rev-vdW-DF2 gives LaPPd (P-6m2, no. 187) a volume per atom of 20.9 A^3/atom.
r2SCAN predicts that Ga4Rh3Ru (P4/mmm, no. 123) has a phonon-induced electrical resistivity parallel to the basal plane at 300 K of 10.05 uOhm cm, an e-ph resistivity at 300 K (I ∥ c) of 10.34 uOhm cm, a λ of 0.249 and an electronic mean free path at T = 300 K of 21.62 nm.
HSE06 gives CuPd2V (P4/mmm, no. 123) a volume per atom of 13.6 A^3/atom.
PBEsol predicts that AgPd8 (I4/mmm, no. 139) has a bulk elastic modulus of 193 GPa.